optB88-vdW//rev-vdW-DF2 gives the reaction Ru(Me-amd)2(CO)2* → Ru(CH3NC(CH3)NCH2)(Me-amd)(CO)2* + H* on Ru(0001) precovered with 10.1 H per nm² (1.59 nm² cell, Me-amd: N,N'-dimethylacetamidinate) (remark: the same calculation in rev-vdW-DF2 missed its lab check on clean surfaces' barriers; the search may have missed a lower arrangement of the layer; any barrier to entering the layer is left out) an energy of the activated complex relative to the reactant in the gas phase of -1.99 eV. optB88-vdW//rev-vdW-DF2 gives the dissociation of adsorbed NH3 into adsorbed NH2 and H on Mo(110) with 2.3 preadsorbed Cp ligands per nm² (slab area 1.75 × 10⁻¹⁴ cm² per cell) (remark: the same calculation in rev-vdW-DF2 missed its lab check on clean surfaces' barriers; any barrier to entering the layer is left out) an energy of the activated complex relative to the reactant in the gas phase of -0.19 eV.